DFT results

rutile titania (P42/mnm, No. 136), Cr replacing Ti (Cr_Ti), charge +1, spin 1/2, about C1 symmetry, nucleus: Ti with 6 O at 1.92 to 2.00 Å, 2.96 Å from the atom with the most spin
functional: r2SCAN on HSE06 geometries
remark: not checked against measurements
nuclear quadrupole coupling constant CQ of ⁴⁷Ti: -22.7 MHz

m-hafnia, Ti-O pair (Ti_Hf–O_i), charge -1, spin 1/2, about C1 symmetry, nucleus: Ti with 7 O at 1.86 to 2.52 Å, part of the defect, 3.61 Å from the atom with the most spin
functional: HSE06
remark: not checked against measurements; this charge is never the stable one; the sign means little, as η is near 1
nuclear quadrupole coupling constant CQ of ⁴⁷Ti: -26.9 MHz
EFG asymmetry parameter η: 0.96